Simulation summary

Within r²SCAN, the recoil ejection of Al2Cl6 from the surface of initially adsorbate-free Al(111) slab with Cl added at an areal density of 14.5 nm⁻² (recoil group: whole Al<sub>2</sub>Cl<sub>6</sub>, direction: outward normal, surface attachment: 1 Al-Cl bond, depth of group's Al below highest atom: 1.21 Å, cell: 0.83 nm², temperature: 0 K) (remark: this method missed its lab check on differences between elements' cohesive energies) is found to have an energy to remove a neutral Al<sub>2</sub>Cl<sub>6</sub> fragment to infinity without any relaxation of 2.62 eV.
Within PBEsol on r2SCAN geometries, the recoil ejection of H2O from the surface of hydroxylated monoclinic HfO<sub>2</sub>(-111) surface (terminal OH 2.3 nm⁻², bridging OH 2.3 nm⁻²) after adding HF at 6.1 nm⁻² (H<sub>2</sub>O kicked as a whole along the outward surface normal, no covalent bonds to the surface, O outermost, 1.31 nm² cell, 0 K) (remark: not checked against measurements) is found to have an energy to remove a neutral H<sub>2</sub>O fragment to infinity without any relaxation of 0.96 eV.